r2SCAN on r2SCAN+rVV10 geometries predicts that intact adsorbed BuNH2 on clean Ru(0001) surface (coverage 0.99 per nm²) has a work function with the adsorbate of 3.79 eV. r2SCAN on r2SCAN+rVV10 geometries gives reacted GeCl4 (split into ClGe (on Ir) and 3 × Cl (on Ir)) on O-covered Ir(111) (0.25 ML, fcc sites, 2×2) (coverage 0.98 per nm²) (remark: other products may be lower) a work function with the adsorbate of 6.18 eV. r2SCAN on r2SCAN+rVV10 geometries predicts that intact adsorbed SiF2 on clean (110) surface of NiAl (coverage 1.08 per nm²) has a work function with the adsorbate of 5.22 eV. r2SCAN on r2SCAN+rVV10 geometries predicts that reacted MeSH (split into CH3S (on Ru) and H (on Ru)) on bare RuAl(110) (coverage 1.00 per nm²) (remark: other products may be lower) has a work function with the adsorbate of 4.36 eV.